Calculated properties

We ran r2SCAN+rVV10 on rock-salt barium telluride [Fm-3m] and found that its net magnetic moment μ is 0.00 μB per atom.

When B6 H5 Mg1 [Imma] is calculated with r²SCAN, the G is 5 GPa and the Young modulus is 12 GPa.

When MnO2 (manganese dioxide) [Pa-3] is calculated with r2SCAN+U, the formation enthalpy is -1.67 eV per atom. Experimentally, MnO2 (β, P42/mnm) has a formation enthalpy of -520 kJ/mol (298.15 K).

We ran r2SCAN+rVV10 on Br4 Cu1 In1 [P-3] and found that its formation enthalpy is -0.78 eV per atom.

We ran r2SCAN+rVV10 on wurtzite beryllium selenide and found that its formation enthalpy is -0.94 eV per atom.

We ran r2SCAN+rVV10 on Ge2 P4 Si1 [I-42m] and found that its formation enthalpy is -0.04 eV per atom.

When Rh1 S4 V1 [Pnma] is calculated with r2SCAN+rVV10, the net magnetic moment μ is 0.33 μB per atom.

We ran r²SCAN on Ni1 O3 Rb2 [Cmcm] and found that its bulk modulus K is 37 GPa.

We ran r2SCAN+rVV10 on TiSe2 [R3m] and found that its net magnetic moment μ is 0.00 μB per atom.

We ran r²SCAN on Mn5ZrO8 [C2221] and found that its average volume per atom is 11.7 Å³/atom.

When ReMn3Al2Ge2 [P-4m2] is calculated with r²SCAN, the net magnetic moment μ is 0.20 μB per atom.

We ran r²SCAN on Mn4 Pt1 Rh3 [P4/mmm] (remark: the magnetic order is undecided) and found that its maximum local magnetic moment is 3.82 μ_B, its saturation magnetisation μ_0M_s is 1.80 T, its magnitude of the spin polarization at the Fermi level is 69 % and its energy gain of the FM state over the most stable alternative spin configuration is 0.0 meV per magnetic atom.

We ran r²SCAN on Ru2O3 (ruthenium(III) oxide) [Pbcn] and found that its net magnetic moment μ is 0.00 μB per atom.

When BaY2SnSe6 [Pnnm] is calculated with r²SCAN, the calculated density is 5.20 g/cm³, the energy relative to competing phases is 139 meV per atom and the cohesion energy is 4.48 eV per atom.

We ran r²SCAN on SiI4 (silicon tetraiodide) [I-42m] and found that its calculated bandgap energy is 2.91 eV.

When Cr1 N4 Ti3 [Pm-3m] is calculated with r²SCAN, the bulk modulus K is 284 GPa.

We ran r2SCAN+rVV10 on Al1 O5 Sr2 Y1 [P21/c] and found that its formation enthalpy is -3.43 eV per atom.

We ran r²SCAN on Hf1 In2 O5 [Cmcm] and found that its formation enthalpy is -2.51 eV per atom.

When As3 Ga2 Sb1 [R3m] (non-spin-polarized) is calculated with r2SCAN+rVV10, the calculated density is 5.70 g/cm³ and the cohesion energy is 3.25 eV per atom.

We ran r²SCAN on Hf5 Mn11 Nb2 Sc1 [Pm] and found that its bulk modulus K is 93 GPa.

We ran r²SCAN on Ge3 Rh3 Ta1 [Ia-3d] and found that its net magnetic moment μ is 0.00 μB per atom.

We ran r2SCAN+rVV10 on Fe1 S6 Sc2 Ta1 [P31m] and found that its average volume per atom is 19.6 Å³/atom.

When Fe1 Mg1 O4 V1 [Imma] is calculated with HSE06, the formation enthalpy is -2.38 eV per atom.

We ran r²SCAN on orthorhombic dicalcium silicide [Pnma] and found that its bulk modulus K is 39 GPa.

We ran r2SCAN+rVV10 on Hf1 Li2 O6 Te1 [R3] and found that its bulk modulus K is 83 GPa.

We ran r2SCAN+U on C2 Mn1 O6 Sr1 [P-1] and found that its calculated bandgap energy is 4.58 eV.

We ran r²SCAN on Ag1 Ge4 Mn5 [P4/nmm] (remark: the magnetic order is undecided) and found that its maximum local magnetic moment is 3.98 μ_B, its saturation magnetisation μ_0M_s is 0.00 T, its magnitude of the spin polarization at the Fermi level is 0.00 % and its energy gain of the FM state over the most stable alternative spin configuration is -41 meV per magnetic atom.

We ran r²SCAN on AlWO4 [Cmmm] (no spin) and found that its formation enthalpy is -2.66 eV per atom.

When BaAu3GaS4 [C2/c] is calculated with r²SCAN, the calculated density is 6.44 g/cm³, the energy relative to competing phases is 42 meV per atom and the cohesion energy is 3.84 eV per atom.

When alpha-dicobalt silicide is calculated with r²SCAN, the net magnetic moment μ is 0.51 μB per atom.

We ran r²SCAN on As6 Cu1 Mg8 [P31m] and found that its energy liberated on incorporation of N2 is 1.11 eV per molecule and its first-step N2 uptake by mass is 4.7 %.

We ran r2SCAN+U on O5 Ti1 Zn4 [Pm] and found that its average volume per atom is 11.9 Å³/atom.